First-principles data

Crystal; Symmetry; System; Functional; Mean lattice thermal conductivity κ_L at 300 K (BTE, machine learning potential) [W/m-K]; Largest eigenvalue of the κ_l tensor at 300 K (MLIP + BTE) [W/m-K]; Lattice thermal conductivity along the least conductive direction at 300 K (BTE, machine-learned potential) [W/m-K]; Lattice thermal conductivity anisotropy ratio κ_max/κ_min at 300 K (BTE, machine-learned potential); Average lattice thermal conductivity without isotope scattering at 300 K from the Boltzmann transport equation with a machine-learned interatomic potential [W/m-K]; Average phonon broadening relative to mode frequency at 300 K from the BTE with a machine-learning force field [%]
yttrium disulfide; #14; temperature: 300; Boltzmann equation in PET-MAD, on a structure that the potential relaxed and DFT didn't; 2.88; 3.29; 2.55; 1.29; 2.89; 1.78